Calculated properties

Formula, Case, Theory, Remark, Quadrupole coupling C_Q of ¹⁷O [MHz]
amorphous InGaZnO4 (cooled at 3 K/ps), "O atom (bonded to 1 In, 2 Ga and 1 Zn; 2.73 Å from the defect) at an O vacancy holding two H (charge 0; as two H on metals; the missing O was bonded to 2 In, 1 Ga and 1 Zn; nearest metals Ga at 1.7 Å, Zn at 2.0 Å, In at 2.2 Å, In at 2.6 Å and Zn at 3.3 Å)", LAK on r2SCAN geometries, "such values missed their lab check; a learned potential made the glass; the sign means little, as η is near 1", -2.25